DFT results

Pd on Ti's site in rutile TiO2 (space group P42/mnm) (charge +2, spin 1, about Cs symmetry, nucleus: Ti with 6 O at 1.81 to 2.14 Å, 2.14 Å from the atom with the most spin) was studied in HSE (remark: hardly checked against measurements for such a metal; a lower, rearranged state exists), where its smallest-magnitude principal value of the ⁴⁷Ti hyperfine tensor equals 2.92 MHz, its ⁴⁷Ti principal hyperfine coupling constant (intermediate in magnitude) equals 3.10 MHz, its ⁴⁷Ti principal hyperfine coupling constant (largest in magnitude) equals 3.10 MHz and its core-polarization contribution to the ⁴⁷Ti isotropic hyperfine coupling equals -0.80 MHz. Tc at the Ti position (Tc_Ti) in tetragonal strontium titanium oxide (charge +2, spin 1/2, about C1 symmetry, nucleus: Ti with 6 O at 1.89 to 2.01 Å, 3.94 Å from the atom with the most spin) was studied in HSE (remark: hardly checked against measurements for such a metal; some of the distortion may be the host's own), where its smallest-magnitude principal value of the ⁴⁷Ti hyperfine tensor equals 0.79 MHz, its ⁴⁷Ti principal hyperfine coupling constant (intermediate in magnitude) equals 0.81 MHz, its ⁴⁷Ti principal hyperfine coupling constant (largest in magnitude) equals 1.00 MHz and its core-polarization contribution to the ⁴⁷Ti isotropic hyperfine coupling equals 0.16 MHz. Ti at the Hf position next to Zr at the Hf position (Ti_Hf–Zr_Hf) in ferroelectric orthorhombic hafnium dioxide (charge -2, spin 1, about C1 symmetry, nucleus: Ti with 7 O at 2.15 to 2.40 Å, part of the defect and with the most spin) was studied in HSE (remark: transition-metal guests' couplings missed their lab check; much of the isotropic part may be the PAW potential's error; the electron may be partly the host's own; the orbital term is left out, and may be large), where its smallest-magnitude principal value of the ⁴⁷Ti hyperfine tensor equals 38.2 MHz, its ⁴⁷Ti principal hyperfine coupling constant (intermediate in magnitude) equals 42.3 MHz, its ⁴⁷Ti principal hyperfine coupling constant (largest in magnitude) equals 45.2 MHz and its core-polarization contribution to the ⁴⁷Ti isotropic hyperfine coupling equals 51.1 MHz. Ti at the Zr position next to the F interstitial (Ti_Zr–Fᵢ) in m-zirconium oxide (charge -2, spin 1/2, about C1 symmetry, nucleus: Ti with 7 O at 1.97 to 2.44 Å, part of the defect and with the most spin) was studied in HSE (remark: transition-metal guests' couplings missed their lab check; much of the isotropic part may be the PAW potential's error; the orbital term is left out, and may be large), where its smallest-magnitude principal value of the ⁴⁷Ti hyperfine tensor equals 15.6 MHz, its ⁴⁷Ti principal hyperfine coupling constant (intermediate in magnitude) equals 36.1 MHz, its ⁴⁷Ti principal hyperfine coupling constant (largest in magnitude) equals 73.9 MHz and its core-polarization contribution to the ⁴⁷Ti isotropic hyperfine coupling equals 60.6 MHz. Within HSE, Ti at the Al position next to Y at the Al position (Ti_Al–Y_Al) in 2H-aluminium nitride (charge -1, spin 1, about Cs symmetry, nucleus: Ti with 5 N at 2.04 to 2.69 Å, part of the defect and with the most spin) (remark: transition-metal guests' couplings missed their lab check; much of the isotropic part may be the PAW potential's error; the orbital term is left out, and may be large) is found to have a smallest-magnitude principal value of the ⁴⁷Ti hyperfine tensor of 19.3 MHz, a ⁴⁷Ti principal hyperfine coupling constant (intermediate in magnitude) of 34.7 MHz, a ⁴⁷Ti principal hyperfine coupling constant (largest in magnitude) of 36.4 MHz and a core-polarization contribution to the ⁴⁷Ti isotropic hyperfine coupling of 42.8 MHz.